First-principles data

crystal & symmetry & system & theory & result \\
\hline
LaIr$_2$P & P6$_2$22, no. 180 & - & r2SCAN meta-GGA & interband part of Im ε(ω) at a photon energy of 3 eV 17; interband part of Im ε(ω) at a photon energy of 5 eV 9.3 \\
Y$_3$Ag$_4$AsS$_8$ & R$\bar{3}$m, no. 166 & - & r2SCAN meta-GGA & mean Ag Bader volume 18.9 Å3; mean Y Bader volume 14.2 Å3; mean As Bader volume 16.3 Å3; mean S Bader volume 25.0 Å3 \\
BaNi$_2$In$_8$O$_{15}$ & Cmc2$_1$, no. 36 & - & HSE06 hybrid DFT & computed VBM–CBM gap 2.8 eV \\
Sc$_8$CoGa$_2$ & C2/m, no. 12 & - & r2SCAN meta-GGA & net magnetization 0.0 μ_B/atom \\
Mg$_3$Mn$_4$O$_7$ & Immm, no. 71 & - & r2SCAN+U & splitting between the top valence band and the next same-spin band 0.00 eV \\
SrSe$_2$ & C2/c, no. 15 & - & r2SCAN+rVV10 & electron effective mass for density of states calculations 1.0 m_0; effective density of states in the conduction band at 300 K 2.7e+19 per cm³; CB1–CB2 separation 0.18 eV; effective hole mass 1.2 m_0; valence-band density-of-states effective mass 3.3 m_0; N$_V$ (300 K) 1.5e+20 per cm³ \\
MgSn$_2$Sb$_2$ & Cmc2$_1$, no. 36 & 119Sn Mössbauer resonance & r2SCAN+rVV10 & site-averaged isomer shift δ$_{IS}$ (CaSnO$_3$ or SnO$_2$ reference) 3.16 mm/s \\
Sc6Ru5Zn & Immm & - & r2SCAN meta-GGA & stiffness matrix element C$_{44}$ 51.9 GPa; stiffness matrix element C$_{55}$ 74.2 GPa; stiffness matrix element C$_{66}$ 50.9 GPa \\
Lu5Ge3 & P63/mcm & - & r2SCAN meta-GGA & interband part of Im ε(ω) at a photon energy of 0.5 eV 23; interband part of Im ε(ω) at a photon energy of 0.75 eV 18; interband part of Im ε(ω) at a photon energy of 1 eV 18; interband part of Im ε(ω) at a photon energy of 1.25 eV 17; interband part of Im ε(ω) at a photon energy of 1.5 eV 18; interband part of Im ε(ω) at a photon energy of 2 eV 21 \\
WMo$_2$Cl$_{12}$ & P$\bar{3}$1m, no. 162 & - & r2SCAN+U+rVV10 & maximum local spin magnetic moment μ$_{spin}$ within a sphere 2.12 Bohr magnetons \\
Sr$_2$LaSe$_3$ & P$\bar{3}$m1, no. 164 & - & r2SCAN+rVV10 & computed VBM–CBM gap 0.0 eV \\
NbRuGe & Pnma & - & r2SCAN meta-GGA & unscreened free-electron (Drude) plasma energy 3.12 eV; lowest unscreened intraband plasma energy over electric-field directions 2.65 eV; energy of the lowest-lying plasmon 22.05 eV; solar absorptance of an opaque sample 43 %; T$_{lum}$ (film thickness 10 nm) 17 %; width of the hyperbolic region 0.00 eV \\
Ta$_4$GaC$_2$As & P$\bar{6}$m2, no. 187 & - & r2SCAN meta-GGA & carbon 2p occupation number per atom 3.3; carbon 2p band centre (filled states only, Fermi level at zero) -5.36 eV; arsenic 4s occupation number per atom 1.5; arsenic 4s band centre (filled states only, Fermi level at zero) -12.43 eV; arsenic 4p occupation number per atom 3.6; arsenic 4p band centre (filled states only, Fermi level at zero) -4.56 eV \\
PuCl$_2$F & R3m, no. 160 & - & r2SCAN+rVV10 & net magnetization 1.2 μ_B/atom \\
Na$_2$Pd(OH)$_6$ & P$\bar{3}$, no. 147 & - & r2SCAN+rVV10 & abs(C$_Q$) for O 8.10 MHz; highest ν$_{NQR}$(O) 2.27 MHz; EFG tensor eigenvalue V$_{zz}$ for H 3.70 ×10²¹ V/m²; asymmetry parameter η of the H EFG tensor 0.08; abs(C$_Q$) for H 0.256 MHz; highest ν$_{NQR}$(H) 0.197 MHz \\
TiHg & P4/mmm, no. 123 & - & r2SCAN meta-GGA & net magnetization 0.0 μ_B/atom \\